Calculated properties

cubic Nb<sub>3</sub>Pt(100)/cubic strontium oxide (100) stack by r2SCAN+rVV10 (remark: this method failed a lab check: work of separation) -> work of separation per unit area 1.69 J/m²
Ga1 Hf1 N3 Zn1 (space group Cc, #9) by PBEsol -> ΔE<sub>f</sub> -0.81 eV per atom
Ga2 Y1 (space group P6/mmm, #191) by r2SCAN -> shear modulus 63 GPa, tensile modulus 151 GPa
Ia-3 In2O3(110) on I-42d CuBS2(101) by r2SCAN+rVV10 -> work of separation per unit area 1.50 J/m², shortest interatomic distance across the interface 1.31 Å, interfacial dipole shift -1.02 eV
body-centered tetragonal indium(110)/cubic copper tantalum sulfide (100) stack by r2SCAN+rVV10 -> shortest interatomic distance across the interface 2.70 Å
Pmmn Ag3Sn(001) on P42/mnm SnO2(110), fit 3 by r2SCAN+rVV10 -> shortest interatomic distance across the interface 2.11 Å, interfacial dipole shift -1.48 eV
orthorhombic niobium monoboride (010)/rock-salt magnesium oxide (100) stack by r2SCAN+rVV10 -> shortest interatomic distance across the interface 2.44 Å, interfacial dipole shift 2.11 eV
fcc aluminum(110)/orthorhombic AlGaN<sub>2</sub>(100) [wurtzite (11-20)] stack, lattice match 3 by r2SCAN+rVV10 (remark: this method failed a lab check: work of separation) -> work of separation per unit area 2.13 J/m²
amorphous SiO<sub>2</sub>–HfO<sub>2</sub> dielectric stack incorporating a layer of Lu–P–O with cation fractions of 75% Lu and 25% P by r2SCAN (remark: a learned potential made the glass) -> added stack thickness Δt 2.86 Å, relative energy per cation (crystalline oxide = 0) -0.124 eV
hexagonal scandium diboride (10-11)/c-BN(110) interface by r2SCAN+rVV10 with HSE06 band edges (remark: this method failed a lab check: a barrier's change between two metals on one substrate) -> φ<sub>Bn</sub> 2.76 eV, φ<sub>Bp</sub> 3.03 eV
cubic lithium chloride (100)/rhombohedral NaInS<sub>2</sub>(10-14) by r2SCAN+rVV10 with HSE06 band edges -> band offset VBM(LiCl) − VBM(NaInS<sub>2</sub>) -2.11 eV, band offset CBM(LiCl) − CBM(NaInS<sub>2</sub>) 2.98 eV
interface between vanadium(110) and Al-ended lithium aluminate (101) (γ-LiAlO2 type) by r2SCAN+rVV10 (remark: this method failed a lab check: a work of adhesion's change between two substrates) -> interface separation energy 2.33 J/m², metal–substrate work of adhesion W<sub>a</sub> (not exceeding 2σ_metal) 2.33 J/m², contact angle 102 degrees
cubic lanthanum hafnate (110)/Ruddlesden-Popper Ba<sub>2</sub>ZrS<sub>4</sub>(110) stack by r2SCAN+rVV10 -> work of separation per unit area 0.870 J/m², shortest interatomic distance across the interface 1.96 Å, interfacial dipole shift -0.911 eV
single-layer tungsten diselenide contacted by ruthenium(10-11) by r2SCAN+rVV10 -> unrelaxed work of separation W<sub>sep</sub> 1.30 J/m², interlayer distance 2.30 Å, contact work function 5.04 eV, VL shift on addition of the two-dimensional layer -0.713 eV
orthorhombic SrGa<sub>2</sub>Te<sub>4</sub>(010)/rhombohedral RbLaO<sub>2</sub>(0001) stack by r2SCAN+rVV10 -> work of separation per unit area 1.19 J/m², shortest interatomic distance across the interface 2.44 Å, interfacial dipole shift 3.11 eV
Cmcm Nb2B3(010) on C2/c Ta2O5(111) by r2SCAN+rVV10 -> shortest interatomic distance across the interface 1.94 Å, interfacial dipole shift -0.227 eV